| Crystal | Space group | Case | Functional | Remark | Result |
|---|---|---|---|---|---|
| N$_2$H$_4$* → 2 NH$_2$* on F-precovered Ir(111) (7.8 F/nm²) | - | surface cell area 1.03 nm² | r2SCAN+rVV10//rev-vdW-DF2 | the same calculation in rev-vdW-DF2 missed its lab check on clean surfaces' barriers | activation energy from the adsorbed reactant 0.92 eV; transition-state energy relative to the separately adsorbed products 1.02 eV; E$_{TS}$(covered) − E$_{TS}$(clean), both relative to the gas phase -1.74 eV |
| rutile SnO2 | P42/mnm | F on O's site next to N on O's site, charge +1, spin 1/2, about C2v symmetry, nucleus: O with 3 Sn at 2.05 to 2.09 Å, 2.9 Å from the atom with the most spin, mean of 4 alike | r2SCAN on HSE06 geometries | - | ¹⁷O quadrupole coupling constant 6.31 MHz; Voronoi atomic spin population ρ 0.016 electrons |